With r²SCAN, we obtain for ZnAgTi2 [P4/mmm] a formation energy from the elements of -0.10 eV/atom.
With r²SCAN+U, we obtain for KFeC2O6 [R-3] a formation energy from the elements of -1.75 eV/atom.
Calculations on PtBaO2 [Cmcm] with r²SCAN yield a formation energy from the elements of -1.76 eV/atom.
With r²SCAN, we obtain for HfTi3P [Pnma] a formation energy from the elements of -0.68 eV/atom.
Calculations on V2InTl3F9 [C2/m] with r²SCAN+U yield a formation energy from the elements of -2.46 eV/atom.
Calculations on Ba3In3Al [C2/m] with r²SCAN yield a formation energy from the elements of -0.51 eV/atom.
Calculations on TiBeKTe3 [P21/m] with r²SCAN+rVV10 yield a formation energy from the elements of -0.83 eV/atom.
Calculations on RhNiY2 [Amm2] with r²SCAN yield a formation energy from the elements of -0.61 eV/atom.
With r²SCAN, we obtain for Co2TbGe2 [I4/mmm] a formation energy from the elements of -0.57 eV/atom.
Calculations on Pt2HfGa [P63/mmc] with r²SCAN yield a formation energy from the elements of -1.08 eV/atom.
With r²SCAN, we obtain for MnZr6As2 [P-62m] a formation energy from the elements of -0.71 eV/atom.
With r²SCAN, we obtain for CaZn11Ga [C2/m] a formation energy from the elements of -0.14 eV/atom.
Calculations on RhMgY [Pnma] with r²SCAN yield a formation energy from the elements of -0.66 eV/atom.
Calculations on In4ZnAg3Sr2 [P-4m2] with r²SCAN yield a formation energy from the elements of -0.34 eV/atom.
Calculations on Au2Fr2P2Se6 [C2/m] with r²SCAN+rVV10 yield a formation energy from the elements of -0.57 eV/atom.
With r²SCAN+rVV10, we obtain for C11H20N2O3 [P1] a formation energy from the elements of -0.32 eV/atom.
Calculations on AgAs3O8 [C2/m] with r²SCAN yield a formation energy from the elements of -1.08 eV/atom.
With r²SCAN, we obtain for Pt2IrRh [Pmm2] a formation energy from the elements of 0.01 eV/atom.
Calculations on RbCO2F [P21/m] with r²SCAN yield a formation energy from the elements of -1.95 eV/atom.
With r²SCAN+rVV10, we obtain for Ce2CsS6 [Amm2] a formation energy from the elements of -1.72 eV/atom.
With r²SCAN+U, we obtain for Mo3InLiO8 [P3m1] a formation energy from the elements of -1.99 eV/atom.
With r²SCAN+rVV10, we obtain for Rb2LiGaBr6 [Fm-3m] a formation energy from the elements of -1.51 eV/atom.
Calculations on Ga4Pd8Ca [I4/mmm] with r²SCAN yield a formation energy from the elements of -0.64 eV/atom.
Calculations on C10H8ClCuN2S [P-1] with r²SCAN+rVV10 yield a formation energy from the elements of -0.04 eV/atom.